Calculated properties

We ran r²SCAN on Ta on Mo's site in MoP [P-6m2] (remark: not checked against measurements) and found that its solution energy of Ta relative to bulk Ta and bulk Mo is -0.36 eV.

When an extra Y atom in hydrogenated amorphous silicon carbide (SiC:H) with 42% H (charge 0, mean over cells' lowest sites) is calculated with r²SCAN (remark: not checked against measurements; the glass is a bond-switching model; charge or spin leaves the guest in some cells), the solution energy with respect to elemental bulk Y is 0.65 eV and the insertion energy relative to an isolated Y atom is -3.46 eV.

We ran PBEsol on r2SCAN geometries on an aluminum dopant on a hafnium site in HfB$_2$ (hafnium diboride) [P6/mmm] (remark: not checked against measurements; may not be converged with the cell's size) and found that its solution energy of Al relative to bulk Al and bulk Hf is 3.58 eV.

When interstitial B in ScAl [Pm-3m] (most stable site, B next to 2 Al and 4 Sc, B taken from α-rhombohedral B) is calculated with r2SCAN+rVV10 on rescaled r2SCAN geometries (remark: not checked against measurements), the solution energy without ZPE correction is 0.99 eV.

We ran HSE06 on r2SCAN geometries on a single Rh interstitial in amorphous SiOₓ, x = 1.75 (charge state +1, E$_F$ at midgap, averaged over the lowest-energy site of each cell) (remark: not checked against measurements; the glass is a bond-switching model) and found that its insertion energy relative to an isolated Rh atom is -2.10 eV.

When a calcium dopant on a nickel site in NiAl (nickel monoaluminide) [Pm$\bar{3}$m] is calculated with r²SCAN (remark: not checked against measurements; may not be converged with the cell's size), the solution energy of Ca relative to bulk Ca and bulk Ni is 4.23 eV.

We ran optB86b-vdW on r2SCAN geometries on a germanium dopant on a nitrogen site in TaN (tantalum mononitride) [P$\bar{6}$m2] (chemical potentials bounded by the elemental phases or spontaneous vacancy formation, competing compounds not considered) (remark: not checked against measurements; may not be converged with the cell's size) and found that its heat of solution of bulk germanium at the Ta-rich limit is 4.26 eV and its heat of solution of bulk germanium at the N-rich limit is 6.92 eV.

When a scandium dopant on an osmium site in OsAl [Pm$\bar{3}$m] (chemical potentials bounded by the elemental phases or spontaneous vacancy formation, competing compounds not considered) is calculated with PBEsol on r2SCAN geometries (remark: not checked against measurements), the heat of solution of bulk scandium at the Os-rich limit is 0.08 eV and the heat of solution of bulk scandium at the Al-rich limit is -0.63 eV.

When a potassium dopant on an aluminum site in RuAl (ruthenium aluminide) [Pm$\bar{3}$m] is calculated with optB86b-vdW on r2SCAN geometries (remark: not checked against measurements), the solution energy of K relative to bulk K and bulk Al is 7.52 eV.

We ran PBEsol on r2SCAN geometries on Pt on Ir's site in IrSi [Pnma] (remark: not checked against measurements) and found that its solution energy of Pt relative to bulk Pt and bulk Ir is -0.30 eV.

We ran optB86b-vdW on r2SCAN geometries on an yttrium dopant on a tantalum site in TaB$_2$ (tantalum diboride) [P6/mmm] (remark: not checked against measurements) and found that its solution energy of Y relative to bulk Y and bulk Ta is -0.40 eV.

When the sodium interstitial in TiTaN$_2$ [I4$_1$/amd] (ordered phase of the alloy) is calculated with PBEsol on r2SCAN geometries (remark: not checked against measurements; it pushes an atom of Ti off its site), the Na defect formation energy (reference: elemental bulk Na) is 9.25 eV.

When interstitial Os in NbC [Fm-3m] is calculated with optB86b-vdW on r2SCAN geometries (remark: not checked against measurements), the Os defect formation energy (reference: elemental bulk Os) is 8.92 eV.

When interstitially incorporated Ti in amorphous Al$_2$O$_3$ (charge state +2, E$_F$ at midgap, averaged over the lowest-energy site of each cell) is calculated with HSE06 on r2SCAN geometries (remark: not checked against measurements; a learned potential made the glass), the insertion energy relative to an isolated Ti atom is -5.90 eV.

When interstitial Pt in W2C [P-31m] is calculated with r²SCAN (remark: not checked against measurements), the Pt defect formation energy (reference: elemental bulk Pt) is 4.46 eV.

We ran r²SCAN on the bound Ar–vacancy pair, with the vacancy on the Mo site, in Mo$_3$Al [Pm$\bar{3}$n] (Ar in V_Mo (6 Mo, 4 Al nearby), solution energy with vacancy formation, μ_Ar = Ar gas, μ_Mo = elemental Mo) (remark: not checked against measurements) and found that its solution energy without ZPE correction is 9.43 eV and its zero-point-corrected energy of solution ΔE$_{sol}$ is 9.47 eV.

We ran PBEsol on r2SCAN geometries on an indium dopant on a nitrogen site in Nb$_2$N (diniobium nitride) [P$\bar{3}$1m] (most stable of the symmetry-inequivalent sites, chemical-potential limits from the pure elements or the onset of spontaneous vacancies, other compounds neglected) (remark: not checked against measurements) and found that its heat of solution of bulk indium at the Nb-rich limit is 6.49 eV and its heat of solution of bulk indium at the N-rich limit is 9.71 eV.

We ran RPBE on r2SCAN geometries on an osmium dopant on a titanium site in RuTi [Pm$\bar{3}$m] (remark: not checked against measurements; may not be converged with the cell's size) and found that its solution energy of Os relative to bulk Os and bulk Ti is 2.82 eV.

When a zinc dopant on a molybdenum site in MoN (molybdenum mononitride) [Pnma] is calculated with optB86b-vdW on r2SCAN geometries (remark: not checked against measurements; the perfect host can distort, which makes this less sure), the solution energy of Zn relative to bulk Zn and bulk Mo is 1.54 eV.

We ran RPBE on r2SCAN geometries on interstitial Nb in RuSi [Pm-3m] (remark: not checked against measurements; it pushes an atom of Si off its site) and found that its Nb defect formation energy (reference: elemental bulk Nb) is 6.39 eV.

When amorphous SiO$_2$ with one OH group to six Si, containing one interstitial Rh atom (charge state -1, E$_F$ at midgap, averaged over the lowest-energy site of each cell) is calculated with HSE06 on r2SCAN geometries (remark: not checked against measurements; the glass is a bond-switching model; the glass settled further in some cells), the insertion energy relative to an isolated Rh atom is 0.24 eV.

We ran PBEsol on r2SCAN geometries on interstitially incorporated Ag in amorphous LaAlO$_3$ (charge state q = 0, lowest-energy site per supercell, averaged over supercells) (remark: not checked against measurements; a learned potential made the glass) and found that its solution energy with respect to elemental bulk Ag is 2.43 eV and its insertion energy relative to an isolated Ag atom is -0.66 eV.

When the bound Ar–vacancy pair, with the vacancy on the Ti site, in TiSi (titanium monosilicide) [Pnma] (Ar adjacent to 7 Si and 4 Ti, E$_f$(vacancy) included, reference states: Ar gas for the solute, pure Ti for the removed atom) is calculated with RPBE on rescaled r2SCAN geometries (remark: not checked against measurements), the solution energy without ZPE correction is 9.04 eV and the E$_{sol}$ incl. r2SCAN ZPE is 9.08 eV.

We ran PBEsol on r2SCAN geometries on a silver dopant on a niobium site in NbAl$_3$ (niobium trialuminide) [I4/mmm] (remark: not checked against measurements) and found that its solution energy of Ag relative to bulk Ag and bulk Nb is 2.31 eV.

We ran RPBE on rescaled r2SCAN geometries on interstitial I in HfN [Fm-3m] (most stable site, I takes a site of N and pushes that atom out, I next to 6 Hf and 12 N, host N displaced off the lattice sites, I taken from HI with release of H2) (remark: not checked against measurements; the lowest interstitial has a host atom off its site, which may take a high barrier to reach; the small cell strains the interstitial, raising its energy) and found that its solution energy without ZPE correction is 13.66 eV and its E$_{sol}$ incl. r2SCAN ZPE is 13.70 eV.

When Os on Si's site in RhSi [Pnma] is calculated with RPBE on r2SCAN geometries (remark: not checked against measurements), the solution energy of Os relative to bulk Os and bulk Si is 4.19 eV.

When a niobium dopant on a silicon site in TiSi$_2$ (titanium disilicide) [Cmcm] (most stable of the symmetry-inequivalent sites, chemical-potential limits from the pure elements or the onset of spontaneous vacancies, other compounds neglected) is calculated with optB86b-vdW on r2SCAN geometries (remark: not checked against measurements), the heat of solution of bulk niobium at the Ti-rich limit is 0.18 eV and the heat of solution of bulk niobium at the Si-rich limit is 1.03 eV.

We ran PBEsol on r2SCAN geometries on a lithium dopant on an aluminum site in Ru$_2$Al$_3$ [I4/mmm] (lowest-energy inequivalent site) (remark: not checked against measurements) and found that its solution energy of Li relative to bulk Li and bulk Al is 1.52 eV.

When La on Mo's site in MoSi2 [I4/mmm] is calculated with optB86b-vdW on r2SCAN geometries (remark: not checked against measurements; may not be converged with the cell's size), the solution energy of La relative to bulk La and bulk Mo is 6.27 eV.

We ran PBEsol on r2SCAN geometries on Re on W's site in WC [P-6m2] (remark: not checked against measurements) and found that its solution energy of Re relative to bulk Re and bulk W is 0.14 eV.

When a silicon dopant on a zirconium site in ZrC (zirconium monocarbide) [Fm$\bar{3}$m] is calculated with optB86b-vdW on r2SCAN geometries (remark: not checked against measurements), the solution energy of Si relative to bulk Si and bulk Zr is 5.58 eV.

When interstitially incorporated Rh in amorphous GeS$_2$ (charge state -1, E$_F$ at midgap, averaged over the lowest-energy site of each cell) is calculated with PBEsol on r2SCAN geometries (remark: not checked against measurements; a learned potential made the glass; the guest binds to a flaw of the glass in some cells), the solution energy with respect to elemental bulk Rh is -0.47 eV and the insertion energy relative to an isolated Rh atom is -7.14 eV.